Al3FePd2Ti3 (P-62m) was studied in r2SCAN, where its 450 nm reflectance equals 49 %, its 550 nm reflectance equals 52 %, its 633 nm reflectance equals 53 % and its 650 nm reflectance equals 53 %.
KCuZrTe2S (Cmcm) was studied in r2SCAN+rVV10, where its 450 nm reflectance equals 31 %, its 550 nm reflectance equals 39 %, its 633 nm reflectance equals 38 % and its 650 nm reflectance equals 37 %.
Ti5RuRh4 (P4/mmm) was studied in r2SCAN, where its 450 nm reflectance equals 50 %, its 550 nm reflectance equals 45 %, its 633 nm reflectance equals 45 % and its 650 nm reflectance equals 44 %.
Within r2SCAN, Ga2InLa (P4/mmm) is found to have a 450 nm reflectance of 73 %, a 550 nm reflectance of 74 %, a 633 nm reflectance of 74 % and a 650 nm reflectance of 74 %.
Within r2SCAN, Pd5Si3Sr (Cmcm) is found to have a 450 nm reflectance of 51 %, a 550 nm reflectance of 54 %, a 633 nm reflectance of 59 % and a 650 nm reflectance of 60 %.
ordered Y3SbTe0.5Se1.5 (C2/m) was studied in r2SCAN+rVV10, where its 450 nm reflectance equals 27 %, its 550 nm reflectance equals 25 %, its 633 nm reflectance equals 23 % and its 650 nm reflectance equals 24 %.
Ba3In9Mg2 (Immm) was studied in r2SCAN, where its 450 nm reflectance equals 64 %, its 550 nm reflectance equals 64 %, its 633 nm reflectance equals 63 % and its 650 nm reflectance equals 63 %.
Within r2SCAN, Ta2C (P-31m) is found to have a 450 nm reflectance of 49 %, a 550 nm reflectance of 49 %, a 633 nm reflectance of 49 % and a 650 nm reflectance of 49 %.
Within r2SCAN, Au8Sn3 (C2/m) is found to have a 450 nm reflectance of 64 %, a 550 nm reflectance of 69 %, a 633 nm reflectance of 71 % and a 650 nm reflectance of 71 %.
Mo4Rh5Zn (P4/mmm) was studied in r2SCAN, where its 450 nm reflectance equals 65 %, its 550 nm reflectance equals 67 %, its 633 nm reflectance equals 66 % and its 650 nm reflectance equals 66 %.
Within r2SCAN, CrB-type GaNd is found to have a 450 nm reflectance of 43 %, a 550 nm reflectance of 42 %, a 633 nm reflectance of 43 % and a 650 nm reflectance of 43 %.
Cu2O3Sn (Imm2) was studied in r2SCAN, where its 450 nm reflectance equals 16 %, its 550 nm reflectance equals 20 %, its 633 nm reflectance equals 22 % and its 650 nm reflectance equals 23 %.
HoPdGa (Pnma) was studied in r2SCAN, where its 450 nm reflectance equals 42 %, its 550 nm reflectance equals 53 %, its 633 nm reflectance equals 62 % and its 650 nm reflectance equals 63 %.
Within r2SCAN, MgPdSn (P-62m) is found to have a 450 nm reflectance of 57 %, a 550 nm reflectance of 58 %, a 633 nm reflectance of 56 % and a 650 nm reflectance of 54 %.
Cu3Hf5 (P4/mmm) was studied in r2SCAN, where its 450 nm reflectance equals 53 %, its 550 nm reflectance equals 52 %, its 633 nm reflectance equals 47 % and its 650 nm reflectance equals 49 %.
Within r2SCAN, CuGe2Pt3Sc3 (P-62m) is found to have a 450 nm reflectance of 46 %, a 550 nm reflectance of 46 %, a 633 nm reflectance of 43 % and a 650 nm reflectance of 44 %.